HfAsP (space group P4/nmm)
functional: TPSS
remark: doubtful: it includes the strain energy of another functional's geometry
ΔE$_f$: -0.88 eV per atom

ordered LiIn$_{0.5}$Ga$_{0.5}$Se$_2$ (space group I$\bar{4}$)
functional: SOGGA11
remark: doubtful: it includes the strain energy of another functional's geometry
ΔE$_f$: -0.79 eV per atom

Ba$_2$Sc$_2$O$_5$ (space group C2/m)
functional: WC
ΔE$_f$: -3.40 eV per atom

Hf2Nb2CN3 (space group P4/mmm)
functional: hybrid DFT (HSE06)
remark: doubtful: it includes the strain energy of another functional's geometry
ΔE$_f$: -1.30 eV per atom

MgTi$_2$Cu$_3$ (space group P4/mmm)
functional: DFT-PBEsol
ΔE$_f$: -0.07 eV per atom

PtMnSe$_4$ (space group P2/m)
functional: rVV10
remark: not the ground state
ΔE$_f$: -0.37 eV per atom

SrMn$_2$NAs (space group Cmcm)
functional: DFT (r2SCAN)
ΔE$_f$: -0.88 eV per atom

ordered ZnSn$_{0.5}$Ge$_{0.5}$Bi$_2$ (space group I$\bar{4}$)
functional: SevenNet-l3i5 (machine-learned potential)
ΔE$_f$: 0.10 eV per atom